Computed values

At the r²SCAN level, LiTiReO6 [P312, No. 149] shows a V/N of 11 Å^3/atom.